crystal  system  theory  remark  initial-state chemical shift of the Zn 1s binding energy from its mean in the defect-free film [eV]  Zn 1s binding energy shift in the initial-state approximation, relative to the same atom without the defect [eV]
amorphous multicomponent oxide with In, Ga and Zn cations in a mole ratio of 2:1:3  Zn atom (with a share of the trapped electrons; neighbours O at 2.01, 2.05 and 2.09 Å; nearest metal In at 2.77 Å; 3.52 Å from the defect) at interstitial H (charge -1; as a hydroxyl; nearest metals Zn at 2.5 Å, In at 2.5 Å, Zn at 2.5 Å, Zn at 2.6 Å and In at 2.7 Å)  r2SCAN  not checked against measurements; a learned potential made the glass; it may ionize in a larger cell; metals trap two of the electrons, and in HSE06 such forms are almost never as stable as charge +1; without the cell's charged background, about 0.2 eV higher per unit of positive charge; with the core hole its sign may differ  0.38  0.33
amorphous oxide of Ga and Zn in the atomic ratio 1:5  Zn atom (bonded to 4 O; 3.92 Å from the defect) at interstitial H (charge -1; as a hydroxyl; nearest metals Ga at 2.2 Å, Ga at 2.5 Å, Zn at 2.6 Å, Zn at 2.6 Å and Zn at 2.9 Å)  r2SCAN  not checked against measurements; a learned potential made the glass; it may ionize in a larger cell; metals trap two of the electrons, and in HSE06 such forms are almost never as stable as charge +1; without the cell's charged background, about 0.2 eV higher per unit of positive charge; with the core hole its sign may differ  0.01  -0.01